* Mn1 Ni3 Te8 in C2/m, No. 12: HSE06 calculated band gap 0.00 eV
* Au1 Ca4 Cu3 in Pmm2, No. 25: r²SCAN (remark: metallic, and in good metals electrons carry most of the heat) bulk over shear modulus 2.09, longitudinal sound speed 3.87 km/s, transverse sound speed 2.09 km/s, mean sound speed 2.33 km/s, Debye temperature 241 K, minimum lattice thermal conductivity 0.54 W/(m K)
* Mg3In in Pmmm: r²SCAN permittivity at 633 nm (ε1) -33, permittivity at 633 nm (ε2) 19
* Ca2 In3 Si2 in C2/m, No. 12: r²SCAN colour CIELAB (L*) 82, colour CIELAB (a*) 0.00, colour CIELAB (b*) 0.00, colour CIELAB (C*) 0.00
* CsW(PO4)2 in C2/m: r2SCAN+U electron effective mass 2.80 electron masses
* Ag1 Bi2 Cs3 K2 in R-3m, No. 166: r2SCAN + spin-orbit coupling valence spin splitting 0.00 meV, valence spin splitting coefficient α 0.00 eV Å, conduction spin splitting 0.00 meV, conduction spin splitting coefficient α 0.00 eV Å
* Cl10 Cs4 Hg3 in I4/mmm, No. 139: r2SCAN+rVV10 distance to the next valence band 0.06 eV
* Ag1 Br1 F5 in P-1, No. 2: r2SCAN+rVV10 magnetic moment 0.00 μB per atom
* Cs2 Nb1 Ni1 S4 in Fddd, No. 70: r2SCAN+rVV10 volume 29.8 Å³ per atom
* Ga1 O5 Ra3 in I4/mcm, No. 140: r²SCAN magnetic moment 0.11 μB per atom
* Na1 P3 Zn4 in R-3m, No. 166: r²SCAN bulk over shear modulus 1.59, longitudinal sound speed 5.01 km/s, transverse sound speed 2.93 km/s, mean sound speed 3.25 km/s, Debye temperature 366 K, minimum lattice thermal conductivity 0.87 W/(m K)
* Co3 La4 O12 Ru1 in P-1, No. 2: r2SCAN+U nearest neighbours (Co–O) 1.95 Å, nearest neighbours (Ru–O) 1.95 Å, nearest neighbours (La–O) 2.38 Å